{"compound": "orthorhombic CuMnTiS₄ (copper manganese titanium sulfide)", "space_group": "Imma", "method": "r2SCAN", "ρ_calc [g/cm3]": 3.94, "energy above the lowest-energy combination of other phases [meV/atom]": 3, "atomisation energy per atom [eV per atom]": 4.45, "density of states at the Fermi energy [per eV per atom]": 0.27}
{"compound": "tetragonal SnZn₂GeSb₄", "space_group": "I4̄", "method": "r2SCAN", "ρ_calc [g/cm3]": 5.60, "energy above the lowest-energy combination of other phases [meV/atom]": 14, "atomisation energy per atom [eV per atom]": 2.61}